We ran r2SCAN meta-GGA on TaNb2Pd3 (space group P4/mmm) and found that its mean atomic volume is 16.1 Å³ per atom.
When strontium carbide-II (space group C2/c) is calculated with sX-LDA, the computed Eg (direct) is 3.381 eV.
We ran vdW-DF on BaSr2MgO (space group P4/mmm) (remark: doubtful: the cell and its end members may not have kept one structure) and found that its ΔE_mix vs. Pm-3m Ba3MgO and Pm-3m Sr3MgO is -8.777 meV atom⁻¹.
We ran HSE06 hybrid DFT on ZnPdPtTi (space group I-4m2) (remark: doubtful: it includes the strain energy of another functional's geometry) and found that its enthalpy of formation is -0.88 eV/atom.
When As2OSeS (space group P1) (biaxial ε∥ = -2.4%, (010) plane) is calculated with PET-MAD-S 1.6+D3(BJ) (machine-learned potential), the lowest zone-centre optic mode frequency (negative when imaginary) is 44.20 cm⁻¹.
When Ga2LuGe2 (space group I4/mmm) is calculated with r2SCAN meta-GGA, the D_calc is 7.659 g/cc, the average nearest-neighbor distance ⟨dNN⟩ is 2.627 Å, the lattice parameter a is 4.790 Å, the lattice constant c is 8.687 Å and the average Lu-site bond length (18 nearest neighbors) is 3.384 Å.
We ran DFT (PBEsol) on YBa2SbO6 (space group R-3) (remark: without LO-TO splitting) and found that its highest optical phonon frequency at Γ is 748 cm⁻¹.
When YCaC4 (space group Cmmm) is calculated with N12, the lowest zone-centre optic mode frequency (negative when imaginary) is -145.5 cm⁻¹.